Li2Au2Sn (space group R-3m, #166), wavelength: 633, thickness: 10 by PBEsol, for the best-conducting or the mean polarisation → first plasmon energy E_p (best-conducting or mean polarisation) 10.08 eV
Au2GaAl3 (space group P-4m2, #115), wavelength: 633, thickness: 10 by PBEsol, for the best-conducting or the mean polarisation (remark: above a zero of ε1 at 1.96 eV that is too damped to count) → first plasmon energy E_p (best-conducting or mean polarisation) 15.69 eV